DFT results

substitutional P on the Si site with added H near the Si<sub>3</sub>N<sub>4</sub>/Si(001) interface (9.3 Å from interface 1 on the Si side) was studied in HISS (remark: one site in one model; the passivant doesn't stay bonded at the defect; its depth differs with its charge; not checked against measurements), where its passivation reaction energy referenced to molecular H<sub>2</sub> (E<sub>F</sub> at Si mid-gap, negative = exothermic) equals 1.37 eV.
Within RPBE on rescaled rev-vdW-DF2 geometries, Cu(100) with subsurface interstitial F (F: 1.7 at./nm², strongest-binding site 2.15–4.3 Å deep) (remark: the same calculation in rev-vdW-DF2 missed its lab check on pure metals) is found to have a solution energy E<sub>sol</sub> of F relative to HF(g) − ½ H<sub>2</sub>(g) (E<sub>sol</sub> < 0 exothermic) of 2.89 eV.
Within HSE06 (partly with r2SCAN force constants) + T-matrix and Boltzmann transport, the As interstitial (As<sub>i</sub>) in baddeleyite-type HfO<sub>2</sub> (q = +3, n<sub>def</sub> = 1 × 10²⁰ cm⁻³, no scattering by free carriers) (remark: the same calculation in r2SCAN missed its lab check on dopants that give free carriers; the defect's scattering is probably a little low; the host's anharmonic force constants fit less well than usual) is found to have a mean defect scattering rate of 1.5 THz phonons of 7.3 ns⁻¹, a mean defect scattering rate of 2 THz phonons of 31 ns⁻¹, a mean defect scattering rate of 3 THz phonons of 130 ns⁻¹, a mean defect scattering rate of 4 THz phonons of 150 ns⁻¹, a mean defect scattering rate of 6 THz phonons of 170 ns⁻¹ and a mean defect scattering rate of 8 THz phonons of 190 ns⁻¹.
a single O atom adsorbed on monolayer MoTe<sub>2</sub> was studied in transition-state theory on r2SCAN+rVV10 (remark: this method missed its lab check on barriers), where its adatom hop rate per path along the easy diffusion direction at 25 °C equals 0.00041 s⁻¹, its adatom hop rate per path along the easy diffusion direction at 100 °C equals 0.64 s⁻¹, its adatom hop rate per path along the easy diffusion direction at 250 °C equals 2900 s⁻¹ and its adatom hop rate per path along the easy diffusion direction at 400 °C equals 310000 s⁻¹.
Within DFT-r2SCAN, the recoil ejection of AlBr2 from the surface of aluminum (111) (clean starting surface, added bromine coverage 4.8 nm⁻²) (outward normal recoil direction for the entire AlBr<sub>2</sub> unit, held by 1 Al-Al and 1 Al-Br bonds to the surface, Al 0.98 Å below the uppermost atom, 0.83 nm² slab at 0 K) (remark: this method missed its lab check on differences between elements' cohesive energies) is found to have a rigid separation energy of neutral AlBr<sub>2</sub> from the surface (no atoms relaxed) of 2.51 eV.
Within r2SCAN+rVV10, the band of the C-C stretch of CH3 bonded to C (mixed with the N-C stretch of CH2 bonded to C and N; the lower in wavenumber of 2 such; one mode per cell) at the reacting site after the step O-H* + Hf(NEtMe)4 → O-Hf(NEtMe)3* + HNEtMe on 2×1-reconstructed (100) face of silicon with each row consisting of identically oriented OH–Si–Si–H dimers (cell area 1.2 nm²) (remark: the product may have lower forms) is found to have a mean bond distance of the stretching bonds of 1.525 Å, a longitudinal Cartesian force constant between the bonded atoms of 17.5 eV/Å² and a proportion of the band due to the named motion of 31 %.
Within DFT-HSE06, the Mo interstitial (Mo<sub>i</sub>) in cubic GaAs (ground-state structure at each charge state q) is found to have a ΔE^f (q = +2, E<sub>F</sub> = E<sub>v</sub>, hydrostatic, ΔV/V<sub>0</sub> = -1.5%) of 85 meV, a ΔE^f (q = +2, E<sub>F</sub> = E<sub>v</sub>, hydrostatic, ΔV/V<sub>0</sub> = +1.5%) of -79 meV, a ΔE<sub>f</sub> at -2% biaxial strain in the (001) plane, lowest-energy defect orientation, q = +2, E<sub>F</sub> = E<sub>VBM</sub> of 269 meV, a ΔE<sub>f</sub> at +2% biaxial strain in the (001) plane, lowest-energy defect orientation, q = +2, E<sub>F</sub> = E<sub>VBM</sub> of 126 meV, a formation energy at -1% strain under [110] uniaxial stress relative to the unstrained crystal, charge state +2, energetically most favourable orientation, Fermi level at the valence band maximum of 140 meV and a formation energy at +1% strain under [110] uniaxial stress relative to the unstrained crystal, charge state +2, energetically most favourable orientation, Fermi level at the valence band maximum of 30 meV.
An O atom (neighbours Ga at 1.85 Å (which has 4 O), Ga at 1.89 Å (4 O), Zn at 2.03 Å (4 O); 2.53 Å from the defect) at an O vacancy (charge +2; the missing O was bonded to 1 In, 1 Ga and 1 Zn; nearest metals Zn at 2.4 Å, In at 2.5 Å, Ga at 2.7 Å, Zn at 3.0 Å and In at 3.2 Å) in amorphous InGaZnO4 of low density (5.53 g/cm³) was studied in r2SCAN with half a core hole (remark: such values missed their lab check; a learned potential made the glass), where its change in oxygen K-edge X-ray absorption onset energy from that of the same atom without the defect equals 0.11 eV and its defect-induced shift of the same atom's O K-edge absorption centroid equals -0.26 eV.